Calculated properties

Crystal, System, Method, Remark, Result
clean (2 × 1) Si(001) surface, "band of the bend of GeH bonded to Ge and two Si (2 modes per cell) at the reacting site after the step SiHCl3(g) → SiCl3* + H* (at the two atoms of one dimer (bare Ge and bare Ge)), 2.4 nm² per periodic cell", rev-vdW-DF2, the product may have lower forms, intensity-weighted band center in the harmonic approximation 533 cm⁻¹
α-cristobalite SiO₂(101) slab bearing 4.9 single silanols (≡Si-OH) per square nanometer of surface, "band of the N-H stretch of NH bonded to C and Hf (one mode per cell) at the reacting site after the step O-HfCl3* + MeNH2 → O-HfCl2(NHMe)* + HCl (earlier: HfCl4 binds at O-H and loses Cl as HCl), 1.6 nm² per periodic cell", rev-vdW-DF2, such values missed their lab check in r2SCAN+rVV10; the product may have lower forms, harmonic frequency 3355 cm⁻¹
a-InGaZnO₄ (6.9 OH/nm²), "band of the Ga-O stretch of O bonded to Ga and Si (mixed with the antisymmetric Si-O stretch of O bonded to Ga and Si; the higher in wavenumber of 2 such; one mode per cell) at the reacting site after the step O-H* + O-SiMe2(NMe2)* → (O)2SiMe2* + HNMe2 (earlier: SiMe2(NMe2)2 binds at O-H and loses NMe2 as HNMe2), 1.2 nm² per periodic cell", DFT (PBEsol), "such values missed their lab check in r2SCAN+rVV10; one small patch, and a learned potential made the glass; the product may have lower forms", harmonic frequency 552 cm⁻¹